{"compound": "Cu5Ta", "space_group": "P6322, hexagonal", "method": "LDA", "remark": "doubtful: the average over energy may be far from the value at the Fermi level itself, and can even change the other way", "average DOS within approximately ±0.4 eV of the Fermi level [states/eV per atom]": 0.555}
{"compound": "In3Co", "space_group": "P42/mnm, tetragonal", "system": "in the unit cell of RhIn3", "method": "PBE", "average DOS within approximately ±0.4 eV of the Fermi level [states/eV per atom]": 0.488}
{"compound": "Ta2N2PCl", "space_group": "Pc, monoclinic", "method": "optB88-vdW", "average DOS within approximately ±0.4 eV of the Fermi level [states/eV per atom]": 0.277}
{"compound": "Zr3Si3C4Ge2", "space_group": "P3m1, trigonal", "method": "rev-vdW-DF2", "average DOS within approximately ±0.4 eV of the Fermi level [states/eV per atom]": 0.317}